DFT results

1. C₁₆H₁₁BrO (P2₁/c): HSE06+D3 computed smallest direct gap 2.759 eV, hole mass (harmonic mean over directions) 4.266 m_e
2. C₄F₆ (R3̄m), at 1.5 GPa: rVV10 volume 12.0 Å³ per atom
3. Sn₄Zn₄Te₃Se₅ (Cmm2), Cmm2 chemical order, 42% hetero-pairs: r2SCAN+rVV10 volume 28.3 Å³ per atom
4. MnS6F2 (C2/m), spins alternating (010) planes: GW (G₀W₀@r2SCAN) computed band gap 3.11 eV